Si(111), with one H on each top Si atom, then modified (added HCl: 3.5 per nm²), recoil ejection of H from the surface, kick along the outward normal to the H atom, which has 1 H-Si bond to the surface and lies 0.20 Å below the highest atom, 1.15 nm² cell at 0 K by r2SCAN+rVV10 on r2SCAN geometries (remark: the same calculation in r2SCAN missed its lab check on differences between elements' cohesive energies) -> unrelaxed removal energy of neutral H (all atoms fixed) 3.84 eV
clean Mo(100) surface after addition of 20.2 Cl/nm², recoil ejection of Cl from the surface, momentum imparted along the outward normal to Cl lying 2.27 Å below the uppermost atom and held to the surface by 1 Cl-Mo bond, 0.79 nm² surface cell at 0 K by r²SCAN (remark: this method missed its lab check on differences between elements' cohesive energies) -> unrelaxed removal energy of neutral Cl (all atoms fixed) 3.70 eV
reconstructed, initially unterminated m-HfO2(001) with 2 F substituting for each O (5.7 per nm²), recoil ejection of HfF from the surface, collective outward-normal kick to HfF, 3 Hf-O and 3 Hf-F surface bonds, Hf 1.69 Å below the highest atom, 1.06 nm² cell, 0 K by HSE06 on r2SCAN geometries (remark: not checked against measurements) -> energy to remove a neutral HfF fragment to infinity without any relaxation 21.08 eV
reconstructed OH-terminated amorphous InGaZnO4 surface with 0.9 HF/nm² added, recoil ejection of GaF from the surface, entire GaF fragment knocked perpendicularly away from the surface, initially held by 4 Ga–O bonds with its Ga atom 1.70 Å lower than the highest atom, lateral cell area 1.16 nm², 0 K by RPBE on r2SCAN geometries (remark: not checked against measurements; a learned potential made the glass) -> energy to remove a neutral GaF fragment to infinity without any relaxation 6.65 eV
GaN(10-10) with one F on each top Ga and one H on each top N, recoil ejection of F from the surface, 0.99 nm² slab at 0 K, outermost F launched along the outward normal, 1 bond to substrate Ga by RPBE on r2SCAN geometries (remark: not checked against measurements) -> unrelaxed removal energy of neutral F (all atoms fixed) 5.40 eV
bare AlN(10-10), recoil ejection of Al from the surface, kick along the outward normal to the Al atom, which has 4 Al-N bonds to the surface and lies 0.76 Å below the highest atom, 0.93 nm² cell at 0 K by RPBE on r2SCAN geometries (remark: not checked against measurements) -> unrelaxed removal energy of neutral Al (all atoms fixed) 12.57 eV
Si0.5Ge0.5(100)-(2×1), with one H on each dimer atom, then modified (H replaced by Cl: 4.9 per nm²), recoil ejection of GeCl from the surface, kick along the outward normal to the group GeCl as a whole, which has 2 Ge-Si and 1 Ge-Ge bonds to the surface and whose Ge lies 2.10 Å below the highest atom, 1.22 nm² cell at 0 K by RPBE on r2SCAN geometries (remark: not checked against measurements) -> energy to remove a neutral GeCl fragment to infinity without any relaxation 4.25 eV